DFT results

Calculations on the (100) facet of orthorhombic SrSc2S4 in Pnma (Sr termination above S, from the bulk band edges) with HSE06 yield a conduction band minimum below the vacuum level of 2.76 eV.